We ran PBEsol ΔSCF on r²SCAN+rVV10 geometries on a surface Zn atom (bonded to 4 O; 1.8 Å below the adsorbate-free surface's top heavy atom) beside reacted GaEt3 (split into C4H10Ga (on O) and C2H5 (on Ga)) on bare a-InGaZnO4 (adsorption density 0.86 nm⁻²) (remark: its lab check passed, but had no case like this; one small patch, and a learned potential made the glass; other products may be lower) and found that its ΔBE(Zn 2p3/2) vs. the substrate peak is 0.38 eV.